Calculated properties

At the r²SCAN ΔSCF level, a zinc monovacancy adjacent to hydrogen at an interstitial site in ZnSe (charge -1, atom: Se with 1 H at 1.48 Å and 3 Zn at 2.50 to 2.51 Å, 1.5 Å from the defect) (remark: such values missed their lab check, which had only other elements) shows a Se 3d core-level binding energy shift from the defect-free crystal of 0.66 eV, a Se 3d initial-state CLS vs. defect-free bulk of 0.44 eV and a final-state contribution to the Se 3d core-level shift relative to the perfect crystal of 0.22 eV.